First-principles data

Bi2La3Sr (Immm)
functional: vdW-DF
remark: doubtful: it includes the strain energy of another functional's geometry
energy of mixing from Sr2Bi and La2Bi in the I4/mmm structure: 93.97 meV/atom